Computed values

compound & symmetry & system & lab value & theory & remark & result \\
\hline
ZrRu3C & Pm-3m & (100) surface, ending in ZrRu over Ru2C & - & r²SCAN & - & work function 4.43 eV \\
RbPt2S3 & R-3m & substitutional Cl impurity at the S site & - & HSE & - & transition level above valence band (+1/0) 1.15 eV; transition level below conduction band (+1/0) 1.02 eV; transition level above valence band (0/-1) 1.83 eV; transition level below conduction band (0/-1) 0.34 eV \\
AlN & Fm-3m & (110) surface, ending in half a plane of AlN over AlN, from the bulk band edges & AlN (wurtzite, P63mc): electron affinity 1.9 eV (298 K) & HSE & - & electron affinity -0.47 eV \\
C8HN4O2Rb & P2_1/c & (100)-oriented surface, a half-occupied layer of OH termination above a half-occupied layer of RbCN2, a half-occupied layer of CN, a half-occupied layer of C, a half-occupied layer of CO, a half-occupied layer of CN, a half-occupied layer of C, a half-occupied layer of C, a half-occupied layer of CN, a half-occupied layer of CO, a half-occupied layer of C, a half-occupied layer of CN, a half-occupied layer of RbCN2, a half-occupied layer of OH and OH, from the bulk band edges & - & HSE & - & electron affinity 3.65 eV \\
MoRuP & Pnma & (001)-oriented surface, Mo termination above P & - & r²SCAN & - & tensile surface stress averaged over directions 0.4 N/m \\
calcium tungsten oxide & I4_1/a & (112)-oriented surface, O termination above O, from the bulk band edges & - & HSE & - & ionization potential 8.68 eV \\
Sr7Hf(BO3)6 & R-3 & (31-42)-oriented surface, 2 O termination above O and BO & - & r²SCAN & - & filled surface states above valence top 1.28 eV; empty surface states below conduction bottom 0.63 eV; tensile surface stress averaged over directions 0.6 N/m \\
CuInGeSe4 & I-4 & Mg on Cu's site & - & r²SCAN+rVV10 with HSE06 band edges & - & zero phonon line (hole capture at charge -1) 1.29 eV; relaxation energy (hole capture at charge -1) 0.48 eV; mean phonon energy (hole capture at charge -1) 14 meV; lower bound on the Huang Rhys factor (hole capture at charge -1) 34.9; classical barrier to nonradiative capture (hole capture at charge -1) 0.34 eV; emission peak if radiative (hole capture at charge -1) 0.81 eV \\
alphaII-vanadium oxyphosphate & - & (001)-oriented surface, O termination above 4 O, from the bulk band edges & - & r²SCAN+rVV10 & - & electron affinity 6.11 eV \\
Ta3B2 & P4/mbm & (110)-oriented surface, a half-occupied layer of Ta termination above B & - & r²SCAN & - & work function 4.31 eV \\
GdNiZn & P-62m & (10-10)-oriented surface, Zn termination above GdNiZn & - & r²SCAN & - & work function 3.84 eV \\
disodium manganese diphosphate & P-1 & (001)-oriented surface, NaO termination above P & - & r²SCAN+U & - & moment within spheres of topmost atoms (Mn) 4.23 μB \\
BiSe2 & C2/m & O on Se's site, site 4i at 0.35 0 0.39, in the growth that favours it most & - & r²SCAN+rVV10 with HSE06 band edges & - & formation energy with Fermi level at valence band top (charge 0) 0.69 eV \\
Ca3IrO6 & R-3 & neutral vacancy on the Ca sublattice, at the Ca-rich extreme & - & r²SCAN & - & defect formation energy 8.70 eV \\
Nb2MoO8 & P1 & vacancy on the Mo sublattice, under the most favorable growth conditions for the defect & - & r²SCAN with HSE06 band edges & - & formation energy with Fermi level at valence band top (charge +2) 4.82 eV; formation energy with Fermi level at valence band top (charge +1) 5.20 eV; formation energy with Fermi level at valence band top (charge -1) 8.63 eV; formation energy with Fermi level at valence band top (charge -2) 10.37 eV; formation energy with Fermi level at valence band top (charge -3) 13.46 eV; formation energy with Fermi level at valence band top (charge -5) 18.88 eV \\
DyMn6Sn6 & P6/mmm & (10-11)-oriented surface, 2 Sn termination above 3 Mn & - & r²SCAN & - & work function 4.36 eV \\
orthorhombic yttrium trifluoride & Pnma & vacancy on the F sublattice, Wyckoff 8d, x = 0.17, y = 0.56, z = 0.88 & - & HSE & further charges may be stable & transition level above valence band (+1/0) 7.44 eV; transition level below conduction band (+1/0) 2.80 eV; transition level above valence band (0/-1) 8.31 eV; transition level below conduction band (0/-1) 1.94 eV \\
Sr0.938Cr0.062O & Fm-3m & disordered solid solution & - & r²SCAN & - & mean sizes of spin moments in atomic spheres (Cr) 3.22 μB \\
WMoS4 & P-6m2 & interstitial H, in the growth that favours it most & - & r²SCAN+rVV10 with HSE06 band edges & further charges may be stable & formation energy with Fermi level at valence band top (charge +1) 1.38 eV; formation energy with Fermi level at valence band top (charge 0) 2.28 eV \\
orthorhombic monostrontium ruthenate & - & As as a dilute alloying solute & - & r²SCAN & it replaces Ru & heat of solution at saturation 2.07 eV; change of volume -3.9 Å³ per solute atom \\
Lu0.5Bi0.5VO4 & I41/amd & random alloy & - & HSE & - & computed band gap with spin-orbit coupling 4.05 eV \\
ε-tantalum mononitride & P-62m & Co as a dilute alloying solute & - & r²SCAN & it replaces Ta; with a chemical potential of -1.69 eV for the replaced atom & heat of solution from its element 1.63 eV \\
AgMgGaF6 & P-31c & H interstitial, under the most favorable growth conditions for the defect & - & r²SCAN with HSE06 band edges & - & formation energy with Fermi level in mid gap 1.74 eV \\
2-MnP4 & P-1 & S on P's site, site 2i at 0.24 0.83 0.12 & - & r²SCAN with HSE06 band edges & - & emission width at 300 K (hole capture at charge 0) 0.35 eV \\
Cu2Al2Te3S & C2 & substitutional N impurity at the Te site, Wyckoff 4c, x = 0.25, y = 0.72, z = 0.76 & - & HSE & - & transition level above valence band (0/-1) 0.06 eV; transition level below conduction band (0/-1) 2.00 eV \\
rhombohedral Bi2Te3 & R-3m & interstitial Te & - & r²SCAN+rVV10 with HSE06 band edges & - & zero phonon line (electron capture at charge +1) 0.62 eV; relaxation energy (electron capture at charge +1) 0.27 eV; mean phonon energy (electron capture at charge +1) 10 meV; lower bound on the Huang Rhys factor (electron capture at charge +1) 27.8; classical barrier to nonradiative capture (electron capture at charge +1) 0.12 eV; emission peak if radiative (electron capture at charge +1) 0.36 eV \\
Mg3Rh4Sb & R-3m & (10-11) surface, ending in half a plane of Mg over Rh, Mg, Rh and Sb & - & r²SCAN & - & outer atoms move out from slab middle (Mg) -0.04 Å \\
PrOBr & P4/nmm & Pr vacancy & - & r²SCAN+rVV10 with HSE06 band edges & - & emission width at 300 K (electron capture at charge -2) 0.58 eV \\
bismuth oxysulphide & I4/mmm & (103)-oriented surface, O termination above Bi, from the bulk band edges & - & r²SCAN & - & ionization potential 5.30 eV \\
bismuth oxytelluride & I4/mmm & (101)-oriented surface, a half-occupied layer of Te termination above O, from the bulk band edges & - & HSE & - & ionization potential 5.24 eV \\
monoclinic aluminium niobate & - & (001)-oriented surface, O termination above AlO & - & r²SCAN & - & outer atoms move out from slab middle (O) -0.04 Å \\
calcium gallium sulfide & Fddd & Ca antisite on the Ga site, Wyckoff site 32h, x = 0.09, y = 0.3, z = 0.25 & - & r²SCAN with HSE06 band edges & further charges may be stable & unpaired electrons (charge 0) 1; unpaired electrons (charge -1) 0.00 \\